When the V_C–F complex in C1 Mo2 (space group Pbcn, #60) (4 Mo and 2 C around the fluorine atom) is calculated with r²SCAN (remark: not checked against measurements), the interstitial F–vacancy binding energy without zero-point correction (positive = attractive) is 0.72 eV and the binding energy E_b between the vacancy and the F interstitial (zero-point vibrations included, positive if binding is favourable) is 0.69 eV.
When F trapped at a vacancy of Zr in ZrC (space group Fm-3m) (F next to 5 Zr and 2 C, host C displaced off the lattice sites) is calculated with r2SCAN+rVV10 on rescaled r2SCAN geometries (remark: not checked against measurements; the lone vacancy reconstructs, with host C displaced off the lattice sites), the interstitial F–vacancy binding energy without zero-point correction (positive = attractive) is 4.67 eV and the E_b(F–vacancy) for interstitial F (positive = bound, incl. r²SCAN ZPE) is 4.67 eV.